Simulation summary

| formula | symmetry | case | functional | remark | result |
|---|---|---|---|---|---|
| TaNbVW | - | (110) slab, about 11 Å thick, with Hf for the outermost Nb | r²SCAN | - | work function Φ 4.63 eV |
| GaAlSeS | P3m1 | two-dimensional structure, 4 layers | N12-SX | doubtful | E_vac − E_CBM 3.05 eV |